Hg₃S₅Se₃Zn₅ in P3m1, Seᵢ⁰, 48-atom supercell, referenced to the pure elements / HSE06 (remark: doubtful: it includes the strain energy of another functional's geometry) / formation energy E_f 1.5 eV